DFT results

| compound | symmetry | case | theory | remark | result |
|---|---|---|---|---|---|
| a-HfO₂ surface at a coverage of 6.7 OH/nm² | - | band of the Hf-O stretch of OH bonded to Hf (mixed with the bend of OH bonded to Hf; 2 modes per cell) at the reacting site before the step O-H* + HfCl4 → O-HfCl3* + HCl, 1.2 nm² cell | PBEsol | such values missed their lab check in r2SCAN+rVV10; one small patch, and a learned potential made the glass | intensity-weighted centroid of the harmonic frequencies 554 cm⁻¹ |
| a-SiO₂ surface at a coverage of 4.1 OH/nm² | - | band of the bend of OH bonded to Si (mixed with the motion of the slab's own bonds; the lower in wavenumber of 2 such; one mode per cell) at the reacting site before the step O-H* + SiMe3Cl → O-SiMe2Cl* + CH4, 1.5 nm² cell | PBEsol | such values missed their lab check in r2SCAN+rVV10; one small patch, and a learned potential made the glass; less sure, as it couples to atoms that were held | harmonic vibrational frequency 812 cm⁻¹ |
| a-InGaZnO₄ surface at a coverage of 6.9 OH/nm² | - | band of the rock of CH3 bonded to C (mixed with the twist of CH2 bonded to C and Zn; the higher in wavenumber of 2 such; one mode per cell) at the reacting site before the step O-H* + O-ZnEt* → (O)2Zn* + C2H6 (earlier: ZnEt2 binds at O-H and loses Et as C2H6), 1.2 nm² cell | r²SCAN+rVV10 | such values missed their lab check in r2SCAN+rVV10; one small patch, and a learned potential made the glass | harmonic vibrational frequency 1255 cm⁻¹; ν̃_harm with H replaced by ²H 979 cm⁻¹ |
| hexagonal La₂O₃ | P3̄m1, No. 164 | N_O–Si_La center, charge 0, at a 4-fold site of O, C1 but nearly Cs symmetry, local vibrational mode: the 3rd highest of 5 | HSE06 at r²SCAN's lattice | its lab check passed, but had no case like this | harmonic frequency 776 cm⁻¹ |
| adsorbate-free Mo(110) | - | gain peak (mostly the umbrella of CH3 bonded to C; the highest in wavenumber of 3 such) in the infrared difference spectrum (after less before, reacting groups only, field normal to the surface, 20 cm-1 line width) of the step ZnEt2 → ZnEt* + Et*, 1.1 nm² cell | r²SCAN+rVV10 | such values missed their lab check in r2SCAN+rVV10; the product may have lower forms | harmonic vibrational frequency 1570 cm⁻¹ |
| clean Si(001)-2×1 | - | band of the antisymmetric Ge-H stretch of GeH3 bonded to Si (one mode per cell) at the reacting site after the step GeH4(g) → GeH3* + H* (at the two atoms of one dimer (bare Si and bare Sn)), 2.4 nm² cell | PBEsol | the product may have lower forms | harmonic vibrational frequency 2088 cm⁻¹ |
| 3C-GaP | - | N_P–Zn_Ga center, charge -1, C3v symmetry, local vibrational mode: the 2nd highest of 2 | HSE06 at r²SCAN's lattice | - | harmonic vibrational frequency (64-site supercell, single k-point) 448 cm⁻¹ |
| (NH₂ + H)/AlN(101̄0) at full coverage (one NH₂ atop each surface Al, one H atop each surface N) | - | band of the antisymmetric Al-N stretch of NH bonded to three Al (one mode per cell) at the reacting site after the step N-H* + HfCl4 → N-HfCl3* + HCl, 0.9 nm² cell | HSE06-D3(BJ) | the product may have lower forms; less sure, as it couples to atoms that were held | harmonic vibrational frequency 706 cm⁻¹ |
| adsorbate-free Ru(0001) | - | band of the C-H stretch of CH bonded to two C and two Ru (one mode per cell) at the reacting site before the step C5H5* → C5H4* + H* (earlier: Cp is adsorbed alone), 1.0 nm² cell | rev-vdW-DF2 | such values missed their lab check in r2SCAN+rVV10 | harmonic vibrational frequency 3035 cm⁻¹ |
| β-Si₃N₄(0001) with NH₂ and NH coverages of 6.0 and 6.0 nm⁻² | - | band of the rock of CH3 bonded to N (mixed with the antisymmetric N-C stretch of CH3 bonded to N; the 3rd highest in wavenumber of 3 such; 4 modes per cell) at the reacting site after the step N-H* + HfCp(NMe2)3 → N-Hf(C5H5)(NMe2)2* + HNMe2, 1.5 nm² cell | PBEsol | such values missed their lab check in r2SCAN+rVV10; the product may have lower forms | intensity-weighted centroid of the harmonic frequencies 1034 cm⁻¹ |
| Ge(100)-(2×1), with one H on each dimer atom | - | band of the N-C stretch of CH2 bonded to C and N (mixed with the C-C stretch of CH3 bonded to C; the lower in wavenumber of 2 such; one mode per cell) at the reacting site after the step Ge-H* + Hf(NEtMe)4 → Ge-NEtMe* + HfH(NEtMe)3, 1.3 nm² cell | r²SCAN+rVV10 | the product may have lower forms | harmonic vibrational frequency 885 cm⁻¹; ν̃_harm with H replaced by ²H 742 cm⁻¹ |
| bare Ir(111) | - | band of the symmetric Ta-Cl stretch of Cl bonded to Ir and Ta (one mode per cell) at the reacting site after the step TaCl5 → TaCl4* + Cl*, 1.0 nm² cell | PBEsol | such values missed their lab check in r2SCAN+rVV10; the product may have lower forms | harmonic vibrational frequency 310 cm⁻¹ |
| wurtzite GaN | P63mc | S on N's site next to Sc on Ga's site, charge +1, C3v symmetry, local vibrational mode: the 2nd highest of 2, mainly a stretch of Sc-S, in a phonon gap | PBEsol at r²SCAN's lattice | its lab check passed, but had no case like this | harmonic frequency 377 cm⁻¹ |
| (OH + H)/GaAs(110) at full coverage (one OH atop each surface Ga, one H atop each surface As) | - | band of the rock of CH3 bonded to Si (the highest in wavenumber of 3 such; 3 modes per cell) at the reacting site after the step O-H* + SiMe3(NMe2) → O-SiMe3* + HNMe2, 1.4 nm² cell | rev-vdW-DF2 | the product may have lower forms | intensity-weighted centroid of the harmonic frequencies 835 cm⁻¹ |
| rhombohedral AlLaO₃ | - | Mg_Al–N_O center, charge +2, C1 symmetry, local vibrational mode: the 2nd highest of 2 found about its light atoms | PBEsol at r²SCAN's lattice | its lab check passed, but had no case like this | harmonic frequency 863 cm⁻¹ |
| hydroxylated alpha-Al₂O₃ (0001) carrying 15.3 × 10¹⁴ bridging OH/cm² | - | band of the C-C stretch of CH3 bonded to C (mixed with the C-C stretch of CH2 bonded to C and Si; one mode per cell) at the reacting site after the step O-H* + Si(nPr)Cl3 → O-Si(nPr)Cl2* + HCl, 1.4 nm² cell | rev-vdW-DF2 | such values missed their lab check in r2SCAN+rVV10; the product may have lower forms | harmonic vibrational frequency 1024 cm⁻¹ |